Simulation summary

Q: What does r2SCAN give for stannite-type GaZn₂CuSe₄ (at T = 600 K)?
A: The lattice thermal conductivity (a) is 4.0 W/(m K), the lattice thermal conductivity (b) is 4.0 W/(m K) and the lattice thermal conductivity (c) is 4.4 W/(m K).

Task: estimate the r2SCAN+U result for Cr₂La₂BaO₇ (space group I4/mmm) (at T = 600 K).
Answer: lattice thermal conductivity (a) 3.6 W/(m K), lattice thermal conductivity (b) 3.6 W/(m K) and lattice thermal conductivity (c) 3.2 W/(m K)